Simulation summary

Q: What does HSE give for the Au_{Zr} defect in monoclinic zirconia (charge +2, spin 1/2, about C1 symmetry, nucleus: O with 3 Zr at 2.07 to 2.13 Å, 2.66 Å from the atom with the most spin)?
A: The isotropic ¹⁷O hyperfine coupling a is -9.44 MHz, the axial ¹⁷O hyperfine coupling b (A∥ = a + 2b) is -11.7 MHz, the net spin on the atom (in its Voronoi cell) is 0.068 electrons, the net s spin on the atom (in its PAW sphere) is 0.002 electrons and the net p spin on the atom (in its PAW sphere) is 0.060 electrons.

Task: estimate the HSE result for the C_{O}–Zr_{Hf} center in monoclinic hafnium oxide (charge +3, spin 1/2, on the O site with 3 Hf at a mean 2.08 Å, about C1 symmetry, nucleus: O with 1 C at 1.40 Å and 3 Hf at 2.19 to 2.60 Å, 1.4 Å from the atom with the most spin).
Answer: isotropic ¹⁷O hyperfine coupling a -10.7 MHz, axial ¹⁷O hyperfine coupling b (A∥ = a + 2b) -15.6 MHz, quadrupole coupling eQVzz/h of ¹⁷O -7.98 MHz, field-gradient asymmetry η 0.62, net spin on the atom (in its Voronoi cell) 0.095 electrons and net s spin on the atom (in its PAW sphere) 0.002 electrons

Task: estimate the r2SCAN on HSE06 geometries result for the La_{Hf} defect in hafnium silicate (HfSiO4) (I4_1/amd, no. 141) (charge +1, spin 1, about C1 symmetry, nucleus: O with 1 Si at 1.65 Å and 1 Hf at 2.09 Å, with the most spin, mean of 2 alike) (remark: the defect's images may have set the spin's place; in a test radical the isotropic part was over 25% off the all-electron value).
Answer: isotropic ¹⁷O hyperfine coupling a -39.1 MHz and axial ¹⁷O hyperfine coupling b (A∥ = a + 2b) -40.7 MHz

Task: estimate the HSE result for the Ga_{Hf}–Ta_{Hf} center in ordered Hf0.5Zr0.5O2 (Pc, no. 7) (polar orthorhombic phase, Hf and Zr in alternate (001) planes, charge -1, spin 1/2, about C1 symmetry, nucleus: O with 1 Ga at 2.06 Å, 2 Zr at 2.16 to 2.29 Å and 1 Ta at 2.25 Å, 2.25 Å from the atom with the most spin).
Answer: isotropic ¹⁷O hyperfine coupling a -0.06 MHz, axial ¹⁷O hyperfine coupling b (A∥ = a + 2b) -3.88 MHz, quadrupole coupling eQVzz/h of ¹⁷O -2.16 MHz, field-gradient asymmetry η 0.09, net spin on the atom (in its Voronoi cell) 0.036 electrons and net p spin on the atom (in its PAW sphere) 0.009 electrons

Q: What does DD-PBE0 on HSE06 geometries give for the F_{O}–H_{i} center in θ-alumina (charge +1, spin 1/2, on the O site with 3 Al at a mean 1.83 Å, about C1 symmetry, nucleus: O with 4 Al at 1.77 to 2.00 Å, 2.25 Å from the atom with the most spin) (remark: this charge is never the stable one)?
A: The isotropic ¹⁷O hyperfine coupling a is -28.8 MHz, the axial ¹⁷O hyperfine coupling b (A∥ = a + 2b) is -5.95 MHz, the quadrupole coupling eQVzz/h of ¹⁷O is -0.84 MHz and the net spin on the atom (in its Voronoi cell) is 0.033 electrons.

Q: What does DD-PBE0 on HSE06 geometries give for Li on Ga's site in beta-Ga2O3 (C2/m) (charge -1, spin 1/2, on the Ga site with 4 O at a mean 1.84 Å, about Cs symmetry, nucleus: O with 2 Ga at 1.78 to 1.84 Å and 1 Li at 1.83 Å, 2.94 Å from the atom with the most spin, mean of 2 alike)?
A: The isotropic ¹⁷O hyperfine coupling a is -3.01 MHz, the axial ¹⁷O hyperfine coupling b (A∥ = a + 2b) is -3.09 MHz, the quadrupole coupling eQVzz/h of ¹⁷O is -5.83 MHz and the net spin on the atom (in its Voronoi cell) is 0.016 electrons.

Task: estimate the r2SCAN on HSE06 geometries result for the Ru_{Sn} defect in rutile tin dioxide (P4_2/mnm, no. 136) (charge 0, spin 1, about D2h symmetry, nucleus: O with 1 Ru at 2.01 Å and 2 Sn at 2.07 Å, 2.01 Å from the atom with the most spin, mean of 4 alike) (remark: in a test radical the isotropic part was over 25% off the all-electron value).
Answer: isotropic ¹⁷O hyperfine coupling a -4.40 MHz and axial ¹⁷O hyperfine coupling b (A∥ = a + 2b) -6.18 MHz

Q: What does PBEsol on HSE06 geometries give for Hf on La's site next to a vacancy of La in hexagonal La2O3 (P-3m1) (charge -3, spin 1/2, about C1 symmetry, nucleus: O with 4 La at 2.32 to 2.45 Å, 4.65 Å from the atom with the most spin) (remark: not fully relaxed; probably depends on the cell's size)?
A: The isotropic ¹⁷O hyperfine coupling a is -0.08 MHz, the axial ¹⁷O hyperfine coupling b (A∥ = a + 2b) is -3.10 MHz, the quadrupole coupling eQVzz/h of ¹⁷O is 0.87 MHz and the net spin on the atom (in its Voronoi cell) is 0.065 electrons.

Task: estimate the DD-PBE0 on HSE06 geometries result for F on O's site next to N on O's site in MgO (Fm-3m) (charge +1, spin 1/2, about C2 symmetry, nucleus: O with 6 Mg at 2.09 to 2.11 Å, 3.02 Å from the atom with the most spin, mean of 2 alike).
Answer: isotropic ¹⁷O hyperfine coupling a -0.82 MHz, axial ¹⁷O hyperfine coupling b (A∥ = a + 2b) -1.36 MHz and net spin on the atom (in its Voronoi cell) 0.006 electrons

Task: estimate the PBEsol on HSE06 geometries result for the W_{Ge} defect in rutile germanium dioxide (charge +1, spin 1/2, about D2h symmetry, nucleus: O with 3 Ge at 1.87 to 1.91 Å, 4.42 Å from the atom with the most spin, mean of 8 alike).
Answer: isotropic ¹⁷O hyperfine coupling a -0.78 MHz, axial ¹⁷O hyperfine coupling b (A∥ = a + 2b) -0.52 MHz, quadrupole coupling eQVzz/h of ¹⁷O 7.81 MHz and net spin on the atom (in its Voronoi cell) 0.002 electrons

Q: What does DD-PBE0 on HSE06 geometries give for the Ag_{Zn}–Mg_{Zn} center in wurtzite zinc oxide (charge 0, spin 1/2, about C1 symmetry, nucleus: O with 3 Zn at 1.94 to 1.99 Å and 1 Ag at 2.08 Å, 2.08 Å from the atom with the most spin)?
A: The isotropic ¹⁷O hyperfine coupling a is -23.8 MHz, the axial ¹⁷O hyperfine coupling b (A∥ = a + 2b) is -27.2 MHz, the quadrupole coupling eQVzz/h of ¹⁷O is -2.22 MHz and the net spin on the atom (in its Voronoi cell) is 0.162 electrons.

Task: estimate the r2SCAN on HSE06 geometries result for the B_{Si}–N_{O} center in disilicon dinitride oxide (Si2N2O) (Cmc2_1, no. 36) (charge -1, spin 1/2, about C1 symmetry, nucleus: O with 2 Si at 1.61 to 1.63 Å, 5.01 Å from the atom with the most spin) (remark: in a test radical the isotropic part was over 25% off the all-electron value).
Answer: isotropic ¹⁷O hyperfine coupling a -3.77 MHz and axial ¹⁷O hyperfine coupling b (A∥ = a + 2b) -0.50 MHz

Q: What does HSE give for Ga on Si's site next to S on O's site in α-quartz SiO2 (P3221) (charge +2, spin 1/2, about C1 symmetry, nucleus: O with 1 Si at 1.62 Å and 1 Ga at 1.75 Å, 2.78 Å from the atom with the most spin)?
A: The isotropic ¹⁷O hyperfine coupling a is -19.4 MHz, the axial ¹⁷O hyperfine coupling b (A∥ = a + 2b) is -6.30 MHz, the quadrupole coupling eQVzz/h of ¹⁷O is -6.00 MHz, the field-gradient asymmetry η is 0.23, the net spin on the atom (in its Voronoi cell) is 0.041 electrons and the net s spin on the atom (in its PAW sphere) is 0.002 electrons.

Q: What does DD-PBE0 on HSE06 geometries give for Hf on In's site next to a vacancy of In in bixbyite In2O3 (Ia-3) (charge -1, spin 1/2, on the In site with 6 O at a mean 2.18 Å and the In site with 6 O at a mean 2.19 Å, about C1 symmetry, nucleus: O with 3 In at 2.16 to 2.30 Å, with the most spin) (remark: this charge is never the stable one)?
A: The isotropic ¹⁷O hyperfine coupling a is -42.9 MHz, the axial ¹⁷O hyperfine coupling b (A∥ = a + 2b) is -128 MHz, the quadrupole coupling eQVzz/h of ¹⁷O is -14.1 MHz and the net spin on the atom (in its Voronoi cell) is 0.883 electrons.

Task: estimate the r2SCAN on HSE06 geometries result for the Tc_{Ti} defect in rutile (titanium dioxide) (charge +1, spin 1, about C2 symmetry, nucleus: O with 2 Ti at 1.95 to 1.96 Å and 1 Tc at 1.99 Å, 1.99 Å from the atom with the most spin, mean of 2 alike) (remark: in a test radical the isotropic part was over 25% off the all-electron value).
Answer: isotropic ¹⁷O hyperfine coupling a -4.84 MHz and axial ¹⁷O hyperfine coupling b (A∥ = a + 2b) 3.28 MHz

Q: What does PBEsol on HSE06 geometries give for N on O's site next to Si on Y's site in cubic Y2O3 (Ia-3) (charge -1, spin 1/2, on the Y site with 6 O at a mean 2.28 Å, about C1 symmetry, nucleus: O with 1 Si at 1.69 Å and 3 Y at 2.50 to 2.78 Å, 2.62 Å from the atom with the most spin) (remark: this charge is never the stable one)?
A: The isotropic ¹⁷O hyperfine coupling a is -32.3 MHz, the axial ¹⁷O hyperfine coupling b (A∥ = a + 2b) is -1.54 MHz, the quadrupole coupling eQVzz/h of ¹⁷O is -3.89 MHz and the net spin on the atom (in its Voronoi cell) is 0.045 electrons.

Q: What does PBEsol on HSE06 geometries give for the Al_{Si}–H_{i} center in zirconium silicate (ZrSiO4) (I4_1/amd, no. 141) (charge -1, spin 1/2, about C1 symmetry, nucleus: O with 1 H at 0.98 Å, 1 Al at 1.78 Å and 2 Zr at 2.25 to 2.35 Å, 2.25 Å from the atom with the most spin) (remark: this charge is never the stable one)?
A: The isotropic ¹⁷O hyperfine coupling a is 3.27 MHz, the axial ¹⁷O hyperfine coupling b (A∥ = a + 2b) is -1.05 MHz, the quadrupole coupling eQVzz/h of ¹⁷O is -5.69 MHz and the net spin on the atom (in its Voronoi cell) is 0.020 electrons.